Computed values

Calculations on the Zr(Mg) defect in ZnMgSe₂ in No. 115 (an ordered alloy) with r²SCAN+rVV10 yield a Bader charge on Zr for defect charge state q = +2 of 2.02 e, a Bader charge on Zr for defect charge state q = +1 of 1.74 e and a Bader charge on Zr for defect charge state q = 0 of 1.42 e.
With r²SCAN+rVV10, we obtain for a top Zr atom (originally bonded to 6 F; already out on the surface, 6.4 Å from its lattice site) carrying 1 PMe3 on fluorinated monoclinic ZrO2(-111), with 18.0 F per nm² (in a rebuilt form of the surface, 1.33 nm² cell) (remark: a state may be metastable; the surface has many rebuilt forms, and lower ones may exist; the surface is metastable, as it has a lower form) a net Bader charge on the Zr atom of 2.74 e, a sum of the Bader charges of the ligands of 0.26 e, an outward displacement of the Zr atom of -0.15 Å, a shortest Zr–surface bond length of 2.08 Å and a number of remaining Zr–surface bonds of 3.
Calculations on a top Zr atom (originally bonded to 6 F) carrying 3 I (the surface has 3 F fewer) on β-ZrF₄ (-111) facet (1.80 nm² cell) with r²SCAN+rVV10 yield a net Bader charge on the Zr atom of 2.47 e, a sum of the Bader charges of the ligands of -1.47 e, an outward displacement of the Zr atom of 0.35 Å, a shortest Zr–surface bond length of 2.06 Å and a number of remaining Zr–surface bonds of 3.